{"formula": "NaNi2GeAs", "sg": "#129", "xc": "r²SCAN+rVV10", "calculated density [g/cm^3]": 6.09, "decomposition energy ΔE_d (compound minus competing phases) [meV atom⁻¹]": 63, "cohesive energy E_c [eV per atom]": 3.93, "DOS at the Fermi level [per eV per atom]": 0.57}